DFT results

r2SCAN predicts that intermetallic Sc3Ni (Cmcm) has an average volume per atom of 20.7 Å³/atom.
rev-vdW-DF2 predicts that the cesium lanthanum sulfide Cs2La2S3 (R-3m) has an average volume per atom of 36.1 Å³/atom.
r2SCAN+D4 gives the silver bismuth telluride AgBi4Te3 (R-3m) an average volume per atom of 32.2 Å³/atom.
r2SCAN predicts that Hf3SnB8O20 (P1) has an average volume per atom of 8.5 Å³/atom.
r2SCAN gives the zinc palladium oxide Zn3PdO4 (P42/mmc) an average volume per atom of 12.0 Å³/atom.
HSE06+D3 gives Ba4Cu2MgScO5Te2F (P4/nmm) an average volume per atom of 18.0 Å³/atom.
r2SCAN predicts that the technetium germanide Tc5Ge3 (I4/mcm) has an average volume per atom of 14.2 Å³/atom.
r2SCAN gives the titanium gallium aluminum germanide Ti2GaAl4Ge (C2/m) an average volume per atom of 15.5 Å³/atom.